Simulation summary

When trigonal Te (10-11) (11.6-Å-thick slab) is calculated with GGA-PBE, the avg. NN distance rNN is 2.788 Å, the height difference between the highest and lowest nuclei in the film is 12.62 Å and the minimum nearest-neighbour distance is 2.657 Å.

When the point defect La_Bi^{0} in tetragonal LaBi2O4Cl (P4/mmm) (relative to the pure elements, supercell of 32 atoms) is calculated with PBEsol+D3(BJ) (remark: doubtful: it includes the strain energy of another functional's geometry), the defect formation energy is -5.55 eV.

When rhombohedral SnGe3 (R3m) is calculated with GGA-PBEsol, the lattice parameter along the a axis is 4.175 Å and the lattice parameter c is 20.48 Å.

When L10 FePt (1 0 1) (P4/mmm) (10.9-Å-thick slab) is calculated with GGA-PBEsol, the net magnetic moment μ is 1.64 μB per atom.

When the (010) surface of WRuO4 (Cmmm) (10.3 Å film) is calculated with GGA-PBEsol, the surface energy per unit area is 1.22 J m-2.

We ran PET-OMat-S+D3(BJ) (machine-learned potential) on a nanosheet of 3R-MoS2 (4-layer stack) and found that its cleavage energy is 0.47 J m-2.

When zircon-type ScAsO4 (1 1 0) (I41/amd) (4.8-Å-thick slab) is calculated with GGA-PBE, the E_vac − E_CBM is 4.69 eV.

When the point defect V_Au^{0} in hexagonal YAuSn (P63mc) (supercell size: 36 atoms) is calculated with GGA-PBEsol, the near-Fermi-level density of states (DOS, window half-width ≈ 0.4 eV) is 0.204 states/eV per atom.

When Nb2VSnO8 (Imm2) is calculated with SevenNet-0 (machine-learned potential), the cell volume per atom is 12.2 Å³/atom.

We ran GGA-PBE on the point defect C_i^{0} in tetragonal LiTiO2 (I41/amd) (supercell size: 32 atoms) and found that its largest host-atom relaxation distance is 0.892 Å.

We ran GGA-PBE on a (010) film of CaSb2 (about 9 Å thick, with La for the outermost Ca) and found that its avg. NN distance rNN is 3.023 Å, its geometric thickness (center to center of the outermost atoms) is 6.657 Å and its substituent–host NN distance in the slab is 3.216 Å.

When a nanosheet of InGaSeTe is calculated with HSE (remark: doubtful), the E_vac − E_CBM is 3.96 eV.